First-principles data

r2SCAN meta-GGA run on Zr₆BSb₂ (P6̄2m) finished: real part ε1 of the complex permittivity for 633 nm light = 0.60, absorptive part ε2 of the complex permittivity for 633 nm light = 22
r2SCAN meta-GGA run on YPdCu₄ (P6̄m2) finished: real part ε1 of the complex permittivity for 633 nm light = -7.2, absorptive part ε2 of the complex permittivity for 633 nm light = 11
r2SCAN meta-GGA run on Cu3Au2Ge (Cmmm) finished: real part ε1 of the complex permittivity for 633 nm light = -12, absorptive part ε2 of the complex permittivity for 633 nm light = 15
r2SCAN meta-GGA run on BaYPt2P2 (P-3m1) finished: real part ε1 of the complex permittivity for 633 nm light = -1.7, absorptive part ε2 of the complex permittivity for 633 nm light = 9.4
r2SCAN meta-GGA run on Sc2SiSe (R-3m) finished: real part ε1 of the complex permittivity for 633 nm light = 2.7, absorptive part ε2 of the complex permittivity for 633 nm light = 13
r2SCAN meta-GGA run on La₄NiZn₃ (P4/mmm) finished: real part ε1 of the complex permittivity for 633 nm light = -3.1, absorptive part ε2 of the complex permittivity for 633 nm light = 21
r2SCAN meta-GGA run on Zr₂MoZn (P4/mmm) finished: real part ε1 of the complex permittivity for 633 nm light = 4.6, absorptive part ε2 of the complex permittivity for 633 nm light = 18
r2SCAN meta-GGA run on Ag₆Au₅Sb (C2/m) finished: real part ε1 of the complex permittivity for 633 nm light = -16, absorptive part ε2 of the complex permittivity for 633 nm light = 11